Computed values

*AlH(CH3)2 + *TiI4 → *AlH(CH3)2I + *TiI3 on Al-terminated Al3Ti(110)
functional: harmonic transition-state theory on RPBE//rev-vdW-DF2
log10 of the site-normalized forward rate constant in s⁻¹ at unit coverages, 200 °C: 9.6
log10 of the site-normalized forward rate constant in s⁻¹ at unit coverages, 300 °C: 10.2
log10 of the site-normalized forward rate constant in s⁻¹ at unit coverages, 400 °C: 10.6

the reaction CH2C(C)O* → CH2* + CCO* on Ru(10-11)
functional: harmonic transition-state theory on optB88-vdW//rev-vdW-DF2
remark: the same calculation in rev-vdW-DF2 missed its lab check on barriers
log10 of the forward rate coefficient in s⁻¹ at 200 °C: 7.6
log10 of the forward rate coefficient in s⁻¹ at 300 °C: 8.8
log10 of the forward rate coefficient in s⁻¹ at 400 °C: 9.6
log10 of the reverse rate constant in s⁻¹ at 300 °C, per site at unit coverages: 4.0

O loss from CH<sub>3</sub>NC(CH<sub>3</sub>)(O)NCH<sub>3</sub>* to give Me-amd* + O* on the Cu(111) facet, Me-amd: N,N'-dimethylacetamidinate
functional: harmonic transition-state theory on RPBE//rev-vdW-DF2
log10 of the forward rate coefficient in s⁻¹ at 200 °C: 10.6
log10 of the forward rate coefficient in s⁻¹ at 300 °C: 11.1
log10 of the forward rate coefficient in s⁻¹ at 400 °C: 11.4
log10 of the reverse rate constant in s⁻¹ at 300 °C, per site at unit coverages: -2.8

the reaction HCHO* → CH2* + O* on Al/Ni-terminated NiAl(110)
functional: harmonic transition-state theory on optB88-vdW//rev-vdW-DF2
remark: the same calculation in rev-vdW-DF2 missed its lab check on barriers
log10 of the forward rate coefficient in s⁻¹ at 200 °C: 7.0
log10 of the forward rate coefficient in s⁻¹ at 300 °C: 8.1
log10 of the forward rate coefficient in s⁻¹ at 400 °C: 8.9
log10 of the reverse rate constant in s⁻¹ at 300 °C, per site at unit coverages: 2.9
log10 of the reactive sticking coefficient at 300 °C: 0.0